We ran G0W0@ωB97X-D3(BJ)//ωB97X-D3(BJ) on gaseous Al(NCO)2 (name: bis(isocyanato)aluminium) (remark: not checked against measurements) and found that its E<sub>B</sub> of occupied level 7 (numbered from the HOMO, degenerate levels grouped) is 17.4 eV, its E<sub>B</sub> of occupied level 8 (numbered from the HOMO, degenerate levels grouped) is 18.0 eV, its E<sub>B</sub> of occupied level 9 (numbered from the HOMO, degenerate levels grouped) is 18.1 eV, its E<sub>B</sub> of occupied level 10 (numbered from the HOMO, degenerate levels grouped) is 19.1 eV, its E<sub>B</sub> of occupied level 11 (numbered from the HOMO, degenerate levels grouped) is 28.9 eV and its E<sub>B</sub> of occupied level 12 (numbered from the HOMO, degenerate levels grouped) is 34.1 eV. When gaseous norbornadiene (name: bicyclo[2.2.1]hepta-2,5-diene) is calculated with G0W0@ωB97X-D3(BJ)//ωB97X-D3(BJ), the E<sub>B</sub> of occupied level 7 (numbered from the HOMO, degenerate levels grouped) is 14.4 eV, the E<sub>B</sub> of occupied level 8 (numbered from the HOMO, degenerate levels grouped) is 16.2 eV, the E<sub>B</sub> of occupied level 9 (numbered from the HOMO, degenerate levels grouped) is 17.0 eV, the E<sub>B</sub> of occupied level 10 (numbered from the HOMO, degenerate levels grouped) is 17.5 eV and the E<sub>B</sub> of occupied level 11 (numbered from the HOMO, degenerate levels grouped) is 18.6 eV. We ran G0W0@ωB97X-D3(BJ)//ωB97X-D3(BJ) on gaseous SiEt(OMe)3 (name: ethyltrimethoxysilane) and found that its E<sub>B</sub> of occupied level 7 (numbered from the HOMO, degenerate levels grouped) is 13.1 eV, its E<sub>B</sub> of occupied level 8 (numbered from the HOMO, degenerate levels grouped) is 14.5 eV, its E<sub>B</sub> of occupied level 9 (numbered from the HOMO, degenerate levels grouped) is 15.0 eV, its E<sub>B</sub> of occupied level 10 (numbered from the HOMO, degenerate levels grouped) is 15.3 eV, its E<sub>B</sub> of occupied level 11 (numbered from the HOMO, degenerate levels grouped) is 15.6 eV and its E<sub>B</sub> of occupied level 12 (numbered from the HOMO, degenerate levels grouped) is 15.9 eV. We ran G0W0@ωB97X-D3(BJ)//ωB97X-D3(BJ) on gaseous Nb(NMe2)2 (name: bis(dimethylamido)niobium) (remark: not checked against measurements) and found that its E<sub>B</sub> of occupied level 7 (numbered from the HOMO, degenerate levels grouped) is 11.2 eV, its E<sub>B</sub> of occupied level 8 (numbered from the HOMO, degenerate levels grouped) is 13.1 eV, its E<sub>B</sub> of occupied level 9 (numbered from the HOMO, degenerate levels grouped) is 13.8 eV, its E<sub>B</sub> of occupied level 10 (numbered from the HOMO, degenerate levels grouped) is 15.1 eV, its E<sub>B</sub> of occupied level 11 (numbered from the HOMO, degenerate levels grouped) is 15.4 eV and its E<sub>B</sub> of occupied level 12 (numbered from the HOMO, degenerate levels grouped) is 15.9 eV. When gaseous FeCp(CO)2 (name: dicarbonyl(cyclopentadienyl)iron) is calculated with G0W0@ωB97X-D3(BJ)//ωB97X-D3(BJ) (remark: not checked against measurements), the E<sub>B</sub> of occupied level 7 (numbered from the HOMO, degenerate levels grouped) is 9.5 eV, the E<sub>B</sub> of occupied level 8 (numbered from the HOMO, degenerate levels grouped) is 9.6 eV, the E<sub>B</sub> of occupied level 9 (numbered from the HOMO, degenerate levels grouped) is 10.0 eV, the E<sub>B</sub> of occupied level 10 (numbered from the HOMO, degenerate levels grouped) is 13.2 eV, the E<sub>B</sub> of occupied level 11 (numbered from the HOMO, degenerate levels grouped) is 13.5 eV and the E<sub>B</sub> of occupied level 12 (numbered from the HOMO, degenerate levels grouped) is 13.9 eV. When gaseous MnEt(CO)4 (name: tetracarbonyl(ethyl)manganese) is calculated with G0W0@ωB97X-D3(BJ)//ωB97X-D3(BJ) (remark: not checked against measurements), the E<sub>B</sub> of occupied level 7 (numbered from the HOMO, degenerate levels grouped) is 14.0 eV, the E<sub>B</sub> of occupied level 8 (numbered from the HOMO, degenerate levels grouped) is 14.5 eV, the E<sub>B</sub> of occupied level 9 (numbered from the HOMO, degenerate levels grouped) is 14.5 eV, the E<sub>B</sub> of occupied level 10 (numbered from the HOMO, degenerate levels grouped) is 14.8 eV, the E<sub>B</sub> of occupied level 11 (numbered from the HOMO, degenerate levels grouped) is 15.5 eV and the E<sub>B</sub> of occupied level 12 (numbered from the HOMO, degenerate levels grouped) is 15.5 eV. We ran G0W0@ωB97X-D3(BJ)//ωB97X-D3(BJ) on gaseous AsO2Cl (name: chlorodioxoarsenic) and found that its E<sub>B</sub> of occupied level 7 (numbered from the HOMO, degenerate levels grouped) is 15.9 eV and its E<sub>B</sub> of occupied level 8 (numbered from the HOMO, degenerate levels grouped) is 19.4 eV. We ran G0W0@ωB97X-D3(BJ)//ωB97X-D3(BJ) on gaseous Pt(MeCp) (name: (methylcyclopentadienyl)platinum) (remark: not checked against measurements) and found that its E<sub>B</sub> of occupied level 7 (numbered from the HOMO, degenerate levels grouped) is 9.3 eV, its E<sub>B</sub> of occupied level 8 (numbered from the HOMO, degenerate levels grouped) is 9.5 eV, its E<sub>B</sub> of occupied level 9 (numbered from the HOMO, degenerate levels grouped) is 10.4 eV, its E<sub>B</sub> of occupied level 10 (numbered from the HOMO, degenerate levels grouped) is 12.0 eV, its E<sub>B</sub> of occupied level 11 (numbered from the HOMO, degenerate levels grouped) is 12.4 eV and its E<sub>B</sub> of occupied level 12 (numbered from the HOMO, degenerate levels grouped) is 12.9 eV.